Relaxed structures from a DFT study of Sc on Si's site at the Si core of the basal 90° Shockley partial in SiC (P63mc)

They can include metastable forms and reference structures, such as a clean host or a free molecule. Learned potentials proposed many of the starting structures, and made any amorphous part.

The defect in the dipole's cell (C448ScSi447, net moment 1 μB), relaxed in r2SCAN:
896
Lattice="19.5304 -20.1947 -1.4829 17.7455 20.1947 1.5496 0 0 12.3107" pbc="T T T"
C 7.011 -2.98 -0.082
Si 5.333 -2.254 -0.098
C 19.114 -17.966 -0.01
Si 20.908 -17.344 -0.019
C 15.698 -15.416 0.013
C 20.99 -15.449 0.001
Si 17.471 -14.797 0.009
Si 22.78 -14.828 0.003
C 17.503 -12.903 0.024
C 22.817 -12.922 0.025
Si 15.74 -12.271 0.027
Si 21.044 -12.287 0.026
Si 26.389 -12.317 0.045
C 10.427 -10.414 0.029
C 15.737 -10.392 0.04
C 21.051 -10.391 0.04
C 26.397 -10.399 0.049
Si 13.963 -9.776 0.039
Si 19.271 -9.759 0.043
Si 24.615 -9.754 0.045
C 8.646 -7.952 0.006
Si 10.418 -7.356 0.039
C 31.794 -5.284 0.027
Si 6.933 -4.853 -0.031
C 33.724 -2.81 0.011
Si 31.962 -2.113 0.047
C 13.939 -7.897 0.053
C 19.246 -7.862 0.056
C 24.607 -7.839 0.054
C 29.968 -7.821 0.052
Si 15.694 -7.257 0.059
Si 21.017 -7.233 0.057
Si 26.389 -7.19 0.057
C 10.41 -5.508 0.062
C 15.641 -5.373 0.079
C 20.962 -5.341 0.07
C 26.364 -5.274 0.065
Si 12.136 -4.818 0.082
Si 17.388 -4.726 0.078
Si 22.73 -4.699 0.071
Si 28.153 -4.604 0.066
C 12.082 -2.932 0.127
C 17.275 -2.834 0.095
C 22.614 -2.804 0.085
C 28.105 -2.657 0.086
Si 15.479 -2.217 0.111
Si 20.787 -2.189 0.086
Si 26.183 -2.112 0.089
C 15.255 -0.332 0.138
C 20.574 -0.305 0.099
C 25.809 -0.253 0.077
C 32.295 -0.287 0.089
Si 18.768 0.323 0.103
Si 24.03 0.357 0.074
Si 10.319 -2.407 0.155
Si 13.428 0.28 0.19
Si 28.702 0.598 0.258
C 9.897 -0.574 0.452
C 8.31 -0.559 1.103
Si 7.889 -2.392 1.443
C 2.934 -0.318 1.426
Si 4.761 0.292 1.374
C 4.942 2.183 1.437
Si 6.781 2.767 1.442
Si 18.259 -17.329 1.534
C 23.662 -15.471 1.538
C 18.336 -15.437 1.546
Si 20.116 -14.811 1.544
Si 7.765 -7.351 1.539
C 7.778 -5.496 1.523
C 4.437 -2.876 1.453
Si 2.713 -2.213 1.461
Si 34.669 -2.173 1.548
C 34.908 -0.283 1.537
C 29.725 -0.229 1.538
Si 36.697 0.336 1.531
C 6.823 4.676 1.496
Si 10.428 10.44 1.543
C 15.798 12.313 1.535
C 21.099 12.282 1.536
Si 17.582 12.934 1.532
Si 22.87 12.886 1.537
Si 12.232 12.993 1.526
C 17.641 14.826 1.515
C 22.907 14.762 1.515
Si 14.092 15.496 1.513
Si 19.432 15.453 1.508
C 19.553 17.35 1.48
Si 17.809 17.999 1.487
Si 14.842 -14.77 1.553
C 14.86 -12.887 1.564
C 20.154 -12.911 1.562
C 25.49 -12.946 1.577
Si 13.095 -12.264 1.567
Si 18.386 -12.28 1.565
Si 23.713 -12.297 1.569
C 13.089 -10.399 1.576
C 18.388 -10.391 1.579
C 23.724 -10.392 1.582
Si 11.313 -9.804 1.571
Si 16.613 -9.762 1.581
Si 21.94 -9.757 1.581
Si 27.29 -9.751 1.591
C 11.3 -7.944 1.579
C 16.586 -7.872 1.596
C 21.923 -7.853 1.594
C 27.292 -7.824 1.594
Si 13.052 -7.296 1.594
Si 18.349 -7.242 1.598
Si 23.701 -7.215 1.595
Si 29.077 -7.179 1.594
C 13.016 -5.422 1.617
C 18.291 -5.354 1.613
C 23.657 -5.316 1.606
C 29.09 -5.251 1.59
Si 9.54 -4.918 1.602
Si 14.749 -4.751 1.622
Si 20.049 -4.715 1.612
Si 25.435 -4.656 1.61
Si 30.923 -4.663 1.584
C 14.649 -2.858 1.649
C 19.93 -2.822 1.624
C 25.338 -2.755 1.632
C 31 -2.772 1.576
Si 18.122 -2.201 1.633
Si 23.484 -2.163 1.625
Si 29.219 -2.082 1.574
C 17.92 -0.316 1.645
C 23.248 -0.281 1.636
Si 21.432 0.337 1.631
Si 31.496 0.386 1.561
Si 26.662 0.556 1.553
C 10.512 2.086 1.647
C 15.94 2.203 1.637
C 21.259 2.227 1.612
C 31.606 2.284 1.564
C 26.437 2.403 1.597
Si 12.305 2.77 1.642
Si 17.703 2.838 1.621
Si 23 2.871 1.602
Si 33.379 2.889 1.552
Si 28.173 3.046 1.576
C 12.239 4.674 1.599
C 17.617 4.727 1.597
C 22.93 4.754 1.587
C 28.186 4.883 1.576
Si 8.629 5.287 1.56
Si 14.022 5.334 1.596
Si 19.382 5.365 1.59
Si 24.674 5.417 1.578
Si 29.956 5.467 1.571
C 8.638 7.219 1.554
C 13.993 7.242 1.574
C 19.341 7.257 1.574
C 24.648 7.29 1.571
C 29.956 7.332 1.579
Si 12.205 7.867 1.567
Si 17.559 7.881 1.572
Si 22.873 7.889 1.571
Si 28.181 7.924 1.575
C 12.205 9.782 1.551
C 17.55 9.772 1.556
C 22.858 9.762 1.56
Si 15.776 10.411 1.552
Si 21.089 10.395 1.554
Si 26.396 10.38 1.567
C 9.556 -3.087 1.665
Si 12.865 -2.259 1.674
Si 16.106 0.31 1.666
C 12.577 -0.376 1.756
Si 10.705 0.186 1.89
Si 7.493 0.206 2.751
C 5.621 -0.36 2.884
Si 6.933 -4.853 3.047
C 7.011 -2.98 2.995
Si 5.332 -2.254 2.98
Si 2.08 0.321 2.978
C 7.688 2.105 2.97
C 2.248 2.214 2.998
Si 4.06 2.826 2.986
Si 5.933 5.331 3.037
Si 22.068 15.422 3.045
C 16.894 17.365 3.031
C 19.114 -17.967 3.07
Si 20.909 -17.345 3.06
C 15.697 -15.417 3.089
C 20.99 -15.45 3.079
Si 17.47 -14.797 3.088
Si 22.78 -14.828 3.081
C 17.502 -12.904 3.101
C 22.817 -12.922 3.103
Si 15.739 -12.272 3.105
Si 21.043 -12.287 3.103
Si 26.39 -12.317 3.123
C 10.428 -10.413 3.108
C 15.736 -10.392 3.117
C 21.051 -10.391 3.118
C 26.398 -10.399 3.127
Si 13.963 -9.774 3.118
Si 19.271 -9.759 3.12
Si 24.618 -9.751 3.123
C 8.646 -7.953 3.084
C 13.939 -7.897 3.131
C 19.247 -7.862 3.134
C 24.613 -7.833 3.132
C 29.972 -7.83 3.133
Si 10.418 -7.357 3.117
Si 15.694 -7.256 3.137
Si 21.018 -7.232 3.135
Si 26.397 -7.183 3.134
C 10.41 -5.508 3.14
C 20.963 -5.34 3.147
C 26.382 -5.26 3.14
C 31.813 -5.321 3.12
Si 22.731 -4.696 3.147
Si 28.183 -4.588 3.127
C 33.744 -2.811 3.097
C 28.186 -2.613 3.116
Si 31.983 -2.146 3.103
C 32.294 -0.262 3.097
Si 34.076 0.351 3.081
Si 28.962 0.544 3.053
C 34.223 2.245 3.09
C 23.881 2.257 3.145
C 29.019 2.396 3.097
Si 9.546 2.693 3.138
Si 20.363 2.85 3.148
Si 25.581 2.966 3.14
Si 30.79 2.956 3.095
C 9.53 4.627 3.117
C 14.938 4.712 3.139
C 20.281 4.736 3.131
C 25.554 4.828 3.125
C 30.818 4.827 3.105
Si 11.322 5.298 3.129
Si 16.711 5.355 3.132
Si 22.036 5.378 3.125
Si 27.303 5.475 3.113
C 11.312 7.222 3.108
C 16.672 7.254 3.114
C 21.999 7.264 3.112
C 27.296 7.332 3.114
Si 9.532 7.865 3.093
Si 14.885 7.876 3.11
Si 20.222 7.882 3.11
Si 25.521 7.911 3.111
C 9.537 9.789 3.082
C 14.881 9.777 3.093
C 20.208 9.766 3.096
C 25.51 9.771 3.105
Si 13.103 10.423 3.086
Si 18.438 10.405 3.092
Si 23.737 10.384 3.097
C 13.121 12.34 3.069
C 18.456 12.3 3.074
C 23.737 12.257 3.081
Si 14.917 12.95 3.071
Si 20.233 12.918 3.071
C 14.97 14.844 3.055
C 20.287 14.807 3.051
Si 16.775 15.469 3.05
C 15.641 -5.373 3.156
Si 12.136 -4.818 3.16
Si 17.388 -4.727 3.155
C 12.082 -2.933 3.204
C 17.273 -2.834 3.171
C 22.616 -2.801 3.159
Si 10.319 -2.408 3.232
Si 15.478 -2.218 3.189
Si 20.79 -2.19 3.162
Si 26.255 -2.078 3.151
C 15.254 -0.332 3.214
C 20.587 -0.305 3.168
C 25.97 -0.205 3.184
Si 18.775 0.323 3.176
Si 24.105 0.374 3.167
C 13.247 2.172 3.192
C 18.611 2.215 3.16
Si 15.021 2.82 3.172
Si 13.427 0.28 3.267
C 9.897 -0.574 3.529
C 8.31 -0.559 4.18
C 4.437 -2.876 4.532
Si 7.889 -2.392 4.521
Si 2.712 -2.213 4.54
C 2.936 -0.318 4.507
Si 4.762 0.292 4.453
C 4.943 2.183 4.516
Si 6.781 2.767 4.52
Si 18.254 -17.33 4.612
C 23.661 -15.472 4.615
C 18.334 -15.438 4.623
Si 14.84 -14.771 4.63
Si 20.115 -14.811 4.622
C 14.859 -12.888 4.641
C 20.153 -12.912 4.639
Si 13.094 -12.266 4.643
Si 18.385 -12.281 4.643
Si 23.714 -12.297 4.646
Si 11.313 -9.805 4.65
Si 7.765 -7.351 4.617
C 7.778 -5.496 4.601
C 31.012 -2.769 4.643
Si 34.676 -2.181 4.635
Si 29.232 -2.063 4.632
C 34.903 -0.289 4.624
C 29.72 -0.211 4.554
Si 36.699 0.335 4.613
Si 31.479 0.393 4.604
C 31.602 2.285 4.628
Si 33.378 2.889 4.628
Si 28.172 3.03 4.643
C 6.824 4.676 4.574
C 28.185 4.875 4.642
Si 8.629 5.287 4.638
Si 29.955 5.46 4.644
C 8.638 7.219 4.632
Si 12.206 7.866 4.645
Si 17.56 7.881 4.65
Si 22.87 7.893 4.649
C 12.208 9.781 4.628
C 17.55 9.772 4.633
C 22.856 9.764 4.638
Si 10.43 10.436 4.622
Si 15.775 10.411 4.63
Si 21.088 10.396 4.632
Si 26.396 10.379 4.645
C 15.796 12.313 4.613
C 21.098 12.283 4.614
Si 17.582 12.934 4.61
Si 22.869 12.886 4.615
Si 12.241 12.974 4.613
C 17.641 14.826 4.593
C 22.906 14.763 4.593
Si 14.101 15.487 4.595
Si 19.433 15.453 4.586
C 19.555 17.349 4.558
Si 17.811 17.998 4.565
C 18.019 19.893 4.551
C 25.49 -12.947 4.655
C 13.088 -10.401 4.653
C 18.388 -10.392 4.656
C 23.724 -10.391 4.658
Si 16.613 -9.762 4.659
Si 21.941 -9.756 4.659
Si 27.291 -9.751 4.668
C 11.3 -7.944 4.657
C 16.585 -7.873 4.673
C 21.926 -7.851 4.671
C 27.294 -7.823 4.671
Si 13.052 -7.296 4.672
Si 18.348 -7.242 4.675
Si 23.704 -7.212 4.672
Si 29.079 -7.177 4.67
C 13.016 -5.423 4.695
C 18.29 -5.354 4.69
C 23.663 -5.31 4.68
C 29.094 -5.243 4.664
Si 9.54 -4.918 4.68
Si 14.749 -4.751 4.7
Si 20.048 -4.715 4.688
Si 30.929 -4.665 4.658
Si 25.444 -4.645 4.678
C 9.556 -3.087 4.743
C 14.649 -2.858 4.727
C 19.928 -2.822 4.698
C 25.36 -2.739 4.685
Si 18.121 -2.201 4.708
Si 23.494 -2.16 4.691
C 17.921 -0.316 4.717
C 23.259 -0.279 4.7
Si 16.107 0.31 4.741
Si 21.438 0.338 4.699
C 10.512 2.086 4.724
C 15.941 2.203 4.713
C 21.257 2.228 4.688
C 26.44 2.391 4.685
Si 12.305 2.77 4.719
Si 17.704 2.838 4.697
Si 22.994 2.873 4.682
C 12.239 4.674 4.677
C 17.618 4.727 4.674
C 22.927 4.757 4.666
Si 14.022 5.333 4.673
Si 19.383 5.365 4.667
Si 24.667 5.431 4.66
C 13.993 7.241 4.652
C 19.342 7.257 4.651
C 24.644 7.3 4.652
C 29.956 7.327 4.652
Si 28.182 7.926 4.653
Si 12.865 -2.259 4.752
C 12.577 -0.376 4.833
Si 26.687 0.546 4.833
Si 10.705 0.186 4.967
Si 7.493 0.206 5.829
C 5.622 -0.361 5.962
Si 28.849 0.547 5.987
C 7.688 2.105 6.048
C 19.109 -17.966 6.148
Si 20.905 -17.345 6.138
Si 6.933 -4.853 6.125
C 7.011 -2.98 6.073
Si 5.333 -2.254 6.058
C 32.26 -0.26 6.135
Si 2.078 0.321 6.057
C 2.247 2.213 6.077
Si 4.06 2.825 6.064
Si 5.933 5.331 6.114
Si 20.232 12.919 6.15
C 14.974 14.843 6.138
C 20.286 14.807 6.13
Si 22.068 15.422 6.124
Si 16.778 15.468 6.131
C 16.899 17.364 6.112
C 20.989 -15.45 6.156
C 15.693 -15.419 6.165
Si 17.467 -14.799 6.166
Si 22.779 -14.828 6.158
C 17.502 -12.904 6.179
C 22.817 -12.922 6.18
Si 15.739 -12.272 6.182
Si 21.043 -12.287 6.18
Si 26.39 -12.317 6.2
C 10.427 -10.416 6.186
C 15.736 -10.393 6.194
C 21.051 -10.391 6.194
C 26.398 -10.399 6.204
Si 13.963 -9.776 6.195
Si 19.271 -9.759 6.197
Si 24.617 -9.751 6.2
C 8.646 -7.953 6.162
C 13.939 -7.898 6.209
C 19.247 -7.862 6.21
C 24.612 -7.834 6.209
C 29.971 -7.829 6.209
Si 10.418 -7.357 6.195
Si 15.694 -7.257 6.215
Si 21.018 -7.232 6.211
Si 26.395 -7.184 6.209
C 10.41 -5.508 6.217
C 15.641 -5.373 6.234
C 20.962 -5.34 6.222
C 26.378 -5.262 6.212
C 31.81 -5.319 6.2
Si 12.136 -4.818 6.237
Si 17.388 -4.727 6.232
Si 22.73 -4.696 6.22
Si 28.175 -4.585 6.196
C 17.274 -2.834 6.248
C 22.613 -2.801 6.224
C 33.736 -2.808 6.179
C 28.167 -2.607 6.176
Si 20.788 -2.189 6.233
Si 26.22 -2.082 6.234
Si 31.971 -2.145 6.174
C 20.581 -0.304 6.236
Si 18.772 0.323 6.248
Si 34.055 0.352 6.162
C 18.609 2.215 6.237
C 34.216 2.244 6.165
C 23.869 2.257 6.227
C 29.019 2.397 6.163
Si 9.547 2.693 6.216
Si 15.021 2.82 6.249
Si 20.361 2.85 6.227
Si 25.568 2.975 6.214
Si 30.781 2.953 6.168
C 9.531 4.627 6.195
C 14.938 4.712 6.217
C 20.28 4.736 6.209
C 25.548 4.834 6.199
C 30.817 4.825 6.176
Si 11.323 5.298 6.207
Si 16.712 5.354 6.21
Si 22.035 5.379 6.204
Si 27.304 5.469 6.185
C 11.313 7.222 6.186
C 16.673 7.253 6.191
C 21.999 7.264 6.191
C 27.297 7.328 6.189
Si 9.532 7.864 6.172
Si 14.886 7.875 6.188
Si 20.221 7.883 6.188
Si 25.521 7.91 6.191
C 9.537 9.787 6.161
C 14.882 9.774 6.172
C 20.207 9.766 6.174
C 25.51 9.77 6.184
Si 13.105 10.418 6.167
Si 18.437 10.405 6.17
Si 23.737 10.384 6.175
C 13.125 12.329 6.155
C 18.455 12.301 6.153
C 23.738 12.257 6.158
Si 14.918 12.948 6.152
C 12.082 -2.933 6.282
Si 10.319 -2.407 6.31
Si 15.479 -2.217 6.266
C 15.255 -0.332 6.29
C 25.84 -0.225 6.318
Si 13.428 0.28 6.344
Si 24.047 0.366 6.265
C 13.247 2.172 6.269
C 9.897 -0.574 6.607
C 8.31 -0.559 7.258
Si 4.762 0.292 7.531
C 4.437 -2.877 7.61
Si 7.889 -2.392 7.598
Si 2.713 -2.213 7.618
C 2.936 -0.318 7.585
C 29.614 -0.21 7.593
C 4.943 2.183 7.594
Si 6.781 2.767 7.597
C 19.554 17.349 7.638
Si 17.81 17.999 7.648
C 18.016 19.893 7.633
Si 18.243 -17.331 7.689
C 23.661 -15.472 7.693
C 18.333 -15.437 7.701
Si 14.84 -14.771 7.71
Si 20.113 -14.812 7.699
C 14.859 -12.887 7.719
C 20.154 -12.912 7.716
C 25.49 -12.947 7.732
Si 13.093 -12.27 7.721
Si 18.386 -12.279 7.719
Si 23.713 -12.298 7.723
C 13.087 -10.404 7.731
C 18.389 -10.39 7.732
C 23.723 -10.392 7.735
Si 11.313 -9.806 7.727
Si 16.613 -9.762 7.736
Si 21.939 -9.758 7.736
Si 27.289 -9.751 7.745
C 11.3 -7.945 7.735
C 21.922 -7.854 7.748
C 27.291 -7.824 7.747
Si 7.765 -7.352 7.695
Si 13.052 -7.296 7.749
Si 23.699 -7.217 7.749
Si 29.075 -7.177 7.744
C 7.778 -5.496 7.678
C 29.083 -5.247 7.736
Si 30.914 -4.657 7.731
C 30.981 -2.764 7.711
Si 34.66 -2.172 7.719
Si 29.193 -2.072 7.696
C 34.886 -0.281 7.705
Si 36.686 0.336 7.692
Si 31.422 0.39 7.654
C 31.592 2.283 7.694
Si 33.368 2.886 7.706
Si 28.172 3.027 7.703
C 6.824 4.676 7.652
C 22.926 4.757 7.747
C 28.184 4.87 7.717
Si 8.629 5.287 7.716
Si 19.382 5.365 7.745
Si 24.67 5.421 7.744
Si 29.954 5.461 7.717
C 8.638 7.219 7.71
C 13.994 7.241 7.73
C 19.341 7.257 7.729
C 24.647 7.293 7.734
C 29.955 7.328 7.727
Si 12.206 7.867 7.724
Si 17.559 7.881 7.727
Si 22.872 7.89 7.729
Si 28.181 7.921 7.73
C 12.207 9.781 7.709
C 17.55 9.772 7.712
C 22.857 9.763 7.716
Si 10.429 10.437 7.7
Si 15.775 10.411 7.709
Si 21.089 10.395 7.71
Si 26.397 10.379 7.723
C 15.796 12.313 7.695
C 21.098 12.282 7.692
Si 17.582 12.934 7.69
Si 22.87 12.886 7.692
Si 12.24 12.976 7.692
C 17.64 14.826 7.674
C 22.907 14.762 7.671
Si 14.098 15.49 7.677
Si 19.432 15.453 7.665
C 16.586 -7.872 7.75
Si 18.348 -7.242 7.752
C 13.016 -5.423 7.772
C 18.291 -5.354 7.767
C 23.652 -5.319 7.756
Si 9.54 -4.918 7.758
Si 14.749 -4.751 7.777
Si 20.048 -4.715 7.765
Si 25.429 -4.663 7.751
C 9.557 -3.088 7.821
C 14.65 -2.858 7.804
C 19.93 -2.821 7.774
C 25.32 -2.767 7.751
Si 12.866 -2.259 7.83
Si 18.122 -2.201 7.785
Si 23.466 -2.164 7.765
C 17.919 -0.315 7.793
C 23.196 -0.285 7.785
Si 16.106 0.31 7.818
Si 21.405 0.336 7.781
C 10.512 2.086 7.802
C 15.94 2.203 7.791
C 21.25 2.228 7.769
C 26.424 2.402 7.75
Si 12.306 2.77 7.797
Si 17.702 2.838 7.774
Si 22.989 2.874 7.764
C 12.239 4.674 7.755
C 17.617 4.727 7.752
Si 14.023 5.333 7.751
C 12.578 -0.376 7.911
Si 26.563 0.55 7.896
Si 10.706 0.186 8.045
Si 7.494 0.206 8.906
C 5.623 -0.361 9.039
Si 28.667 0.581 8.975
Si 5.333 -2.254 9.136
C 32.234 -0.28 9.137
Si 2.075 0.321 9.133
C 7.689 2.105 9.126
Si 4.059 2.825 9.141
C 19.106 -17.967 9.223
Si 20.903 -17.345 9.214
C 20.988 -15.45 9.234
C 15.708 -15.4 9.245
Si 17.472 -14.79 9.243
Si 22.779 -14.828 9.236
C 8.646 -7.954 9.24
Si 6.933 -4.853 9.202
C 7.011 -2.98 9.151
C 28.096 -2.653 9.222
Si 31.944 -2.11 9.228
Si 33.997 0.358 9.239
C 2.245 2.213 9.153
C 34.205 2.249 9.244
C 29.023 2.383 9.234
Si 30.796 2.955 9.25
C 30.811 4.831 9.246
Si 5.933 5.331 9.192
Si 9.532 7.865 9.25
C 9.536 9.789 9.239
Si 13.102 10.424 9.248
Si 18.438 10.405 9.248
C 13.12 12.341 9.239
C 18.456 12.3 9.231
C 23.738 12.256 9.236
Si 20.233 12.918 9.228
Si 14.916 12.952 9.232
C 14.968 14.847 9.221
C 20.287 14.807 9.208
Si 22.069 15.422 9.201
Si 16.773 15.471 9.211
C 16.888 17.368 9.193
C 17.507 -12.897 9.257
C 22.816 -12.923 9.258
Si 15.74 -12.272 9.26
Si 21.043 -12.287 9.258
Si 26.389 -12.317 9.278
C 10.429 -10.418 9.263
C 15.737 -10.392 9.272
C 21.051 -10.392 9.272
C 26.397 -10.399 9.282
Si 13.963 -9.776 9.272
Si 19.271 -9.759 9.275
Si 24.615 -9.754 9.278
C 13.939 -7.898 9.286
C 19.246 -7.863 9.289
C 24.606 -7.839 9.286
C 29.967 -7.82 9.289
Si 10.418 -7.357 9.272
Si 15.694 -7.257 9.292
Si 21.016 -7.234 9.289
Si 26.388 -7.191 9.287
C 10.41 -5.508 9.295
C 15.642 -5.373 9.312
C 20.96 -5.342 9.301
C 26.362 -5.276 9.289
C 31.79 -5.28 9.29
Si 12.136 -4.818 9.315
Si 17.389 -4.726 9.31
Si 22.728 -4.7 9.299
Si 28.15 -4.602 9.261
C 17.276 -2.833 9.326
C 22.609 -2.806 9.308
C 33.712 -2.804 9.263
Si 15.48 -2.217 9.344
Si 20.783 -2.188 9.314
Si 26.169 -2.116 9.284
C 20.562 -0.305 9.32
Si 18.763 0.323 9.33
Si 23.997 0.357 9.335
C 13.247 2.172 9.347
C 18.605 2.215 9.316
C 23.87 2.252 9.307
Si 9.547 2.692 9.294
Si 15.021 2.819 9.327
Si 20.356 2.851 9.305
Si 25.584 2.946 9.302
C 9.531 4.627 9.273
C 14.938 4.711 9.295
C 20.278 4.736 9.287
C 25.555 4.812 9.289
Si 11.322 5.298 9.285
Si 16.711 5.355 9.288
Si 22.033 5.379 9.283
Si 27.31 5.454 9.268
C 11.312 7.222 9.264
C 16.672 7.254 9.269
C 21.997 7.264 9.269
C 27.299 7.317 9.269
Si 14.885 7.876 9.266
Si 20.221 7.883 9.266
Si 25.524 7.907 9.269
C 14.88 9.777 9.25
C 20.207 9.766 9.251
C 25.512 9.768 9.262
Si 23.738 10.383 9.253
C 12.082 -2.933 9.36
Si 10.319 -2.408 9.388
C 15.257 -0.332 9.369
C 25.759 -0.261 9.356
Si 13.428 0.28 9.422
C 9.898 -0.574 9.685
C 8.311 -0.559 10.335
Si 4.761 0.292 10.607
C 4.437 -2.876 10.687
Si 7.889 -2.392 10.676
Si 2.713 -2.213 10.695
C 2.936 -0.318 10.66
C 4.942 2.183 10.671
Si 6.781 2.767 10.675
C 6.823 4.676 10.729
C 22.907 14.762 10.748
Si 19.432 15.453 10.742
C 19.553 17.35 10.714
Si 17.808 18 10.724
C 18.011 19.894 10.707
Si 18.249 -17.329 10.766
C 23.661 -15.472 10.77
C 18.336 -15.435 10.779
Si 14.843 -14.767 10.785
Si 20.115 -14.811 10.777
C 14.86 -12.885 10.798
C 20.155 -12.911 10.795
C 25.49 -12.947 10.81
Si 13.094 -12.269 10.799
Si 18.387 -12.278 10.798
Si 23.713 -12.298 10.801
C 13.088 -10.402 10.808
C 18.389 -10.39 10.812
C 23.723 -10.393 10.814
Si 11.313 -9.806 10.804
Si 16.613 -9.762 10.814
Si 21.939 -9.758 10.814
Si 27.289 -9.75 10.824
C 11.3 -7.944 10.812
C 16.585 -7.872 10.829
C 21.921 -7.855 10.826
C 27.289 -7.821 10.826
Si 7.765 -7.351 10.772
Si 13.052 -7.296 10.826
Si 18.348 -7.242 10.83
Si 23.698 -7.219 10.827
Si 29.072 -7.168 10.825
C 7.778 -5.496 10.756
C 13.017 -5.423 10.85
C 18.291 -5.354 10.846
C 23.652 -5.32 10.837
C 29.065 -5.225 10.819
Si 9.54 -4.918 10.835
Si 20.049 -4.715 10.844
Si 25.43 -4.667 10.836
Si 30.874 -4.593 10.814
C 25.329 -2.769 10.846
C 30.88 -2.598 10.802
Si 34.658 -2.173 10.787
Si 28.925 -2.06 10.804
C 34.872 -0.284 10.768
C 28.557 -0.172 10.784
Sc 31.03 0.3 10.797
Si 36.677 0.336 10.762
C 21.248 2.227 10.846
C 26.482 2.291 10.826
C 31.607 2.387 10.79
Si 22.986 2.873 10.839
Si 33.36 2.901 10.786
Si 28.193 2.987 10.797
C 12.239 4.674 10.833
C 17.617 4.727 10.83
C 22.924 4.756 10.823
C 28.189 4.841 10.801
Si 8.629 5.287 10.794
Si 14.022 5.334 10.829
Si 19.381 5.365 10.824
Si 24.669 5.423 10.817
Si 29.958 5.447 10.8
C 8.637 7.219 10.787
C 13.993 7.242 10.808
C 19.34 7.257 10.807
C 24.646 7.294 10.808
C 29.955 7.319 10.808
Si 12.205 7.867 10.801
Si 17.559 7.881 10.805
Si 22.871 7.891 10.805
Si 28.183 7.919 10.808
C 12.205 9.782 10.786
C 17.55 9.772 10.789
C 22.857 9.763 10.793
Si 10.428 10.441 10.778
Si 15.776 10.411 10.786
Si 21.089 10.395 10.787
Si 26.398 10.378 10.8
C 15.798 12.313 10.771
C 21.099 12.282 10.77
Si 17.582 12.935 10.767
Si 22.87 12.885 10.77
Si 12.231 12.995 10.777
C 17.641 14.827 10.75
Si 14.087 15.499 10.758
Si 14.749 -4.75 10.855
C 9.557 -3.088 10.898
C 14.65 -2.857 10.882
C 19.93 -2.821 10.857
Si 12.866 -2.259 10.907
Si 18.122 -2.201 10.866
Si 23.465 -2.167 10.85
C 17.919 -0.315 10.877
C 23.178 -0.29 10.865
Si 16.106 0.31 10.899
Si 21.397 0.334 10.862
Si 26.616 0.402 10.85
C 10.512 2.086 10.88
C 15.939 2.203 10.87
Si 12.306 2.77 10.875
Si 17.702 2.838 10.854
C 12.579 -0.376 10.989
Si 10.706 0.186 11.123
Si 7.493 0.206 11.984
C 5.622 -0.36 12.117
Si 2.075 0.322 12.207
C 7.688 2.105 12.203
C 2.246 2.214 12.229
Si 4.059 2.825 12.218
Si 34.032 0.357 12.309
C 34.214 2.25 12.321
Si 30.803 2.965 12.33
C 25.558 4.809 12.344
Si 5.933 5.331 12.27
Si 27.31 5.457 12.34
C 11.312 7.222 12.341
C 16.672 7.254 12.347
C 21.998 7.264 12.346
C 27.299 7.319 12.344
Si 9.531 7.866 12.327
Si 14.885 7.876 12.344
Si 20.221 7.882 12.344
Si 25.524 7.908 12.344
C 9.536 9.79 12.316
C 14.88 9.777 12.327
C 20.208 9.766 12.329
C 25.512 9.769 12.339
Si 13.103 10.424 12.322
Si 18.438 10.405 12.325
Si 23.738 10.383 12.33
C 13.121 12.339 12.309
C 18.456 12.3 12.308
C 23.738 12.256 12.314
Si 20.233 12.918 12.305
Si 14.917 12.951 12.306
C 14.969 14.844 12.291
C 20.288 14.807 12.284
Si 22.069 15.422 12.278
Si 16.773 15.471 12.285
C 16.887 17.368 12.266
C 13.247 2.172 12.425
C 18.607 2.215 12.395
C 23.877 2.25 12.37
C 29.031 2.404 12.353
Si 9.546 2.692 12.371
Si 15.021 2.82 12.405
Si 20.359 2.85 12.384
Si 25.591 2.941 12.356
C 9.53 4.627 12.35
C 14.937 4.712 12.373
C 20.279 4.736 12.365
C 30.815 4.838 12.351
Si 11.322 5.298 12.362
Si 16.711 5.355 12.366
Si 22.034 5.378 12.359
C 18.011 19.894 13.778
